Simulation summary

Crystal; System; Theory; Remark; Result
V_O in amorphous In-Ga-Zn-O (In:Ga:Zn = 1:1:2 at. ratio); N = 162 atoms, sample 8, EF − E_CBM = 0, with respect to ½O2; DD-PBE0; "a learned potential made the glass; not checked against measurements; corrected for the glass's own relaxation"; site-minimum formation energy, charge +2 3.14 eV
interstitial H in amorphous In-Ga-Mg oxide (In:Ga:Mg = 1:1:1); 154-atom sample no. 1, Fermi level at the conduction band minimum, against ½H2; HSE06 (relaxed in HSE06); "a learned potential made the glass; not checked against measurements"; lowest formation energy over sites at charge -1, considering only hydride configurations at -1 0.39 eV
H_i in a-In-Hf-Zn-O (In:Hf:Zn = 3:1:2); N = 145 atoms, sample 5, EF − E_CBM = 0, with respect to ½H2; DFT (r2SCAN); "a learned potential made the glass; not checked against measurements"; "site-minimum formation energy, charge +1 -0.90 eV; lowest formation energy over sites at charge -1, considering only hydride configurations at -1 0.66 eV"
amorphous SnO2 containing an H_i defect; average over samples, Fermi energy at the conduction band bottom, with respect to ½H2; HSE06 (relaxed in HSE06); "a learned potential made the glass; not checked against measurements"; "site-minimum formation energy, charge +1 -1.82 eV; lowest formation energy over sites at charge -1, considering only hydride configurations at -1 0.64 eV"
V_O in amorphous In-Ga-Zn-O (In:Ga:Zn = 1:4:1 at. ratio); N = 174 atoms, sample 6, EF − E_CBM = 0, with respect to ½O2; HISS; "a learned potential made the glass; not checked against measurements"; site-minimum formation energy, charge +2 4.07 eV
interstitial H in amorphous Sn-Zn oxide (Sn:Zn = 1:1); 155-atom sample no. 6, Fermi level at the conduction band minimum, against ½H2; DFT (r2SCAN); "a learned potential made the glass; not checked against measurements; the trap may ionise in a larger cell; includes a lasting rearrangement of the glass"; formation energy at the energetically preferred site for a hydroxyl beside a pair of trapped electrons, net charge -1 0.84 eV
interstitial H in amorphous In-Sn-Zn oxide (In:Sn:Zn = 1:1:1); 150-atom sample no. 3, Fermi level at the conduction band minimum, against ½H2; DD-PBE0; "a learned potential made the glass; not checked against measurements; includes a lasting rearrangement of the glass"; formation energy at the energetically preferred site for a hydroxyl beside a pair of trapped electrons, net charge -1 -0.79 eV